[HSE06] tetragonal GaHg₂CuSe₄ (No. 121): energy of formation = -0.46 eV per atom
[r²SCAN+D3(BJ)] monoclinic BiInSe (No. 11): energy of formation = -0.39 eV per atom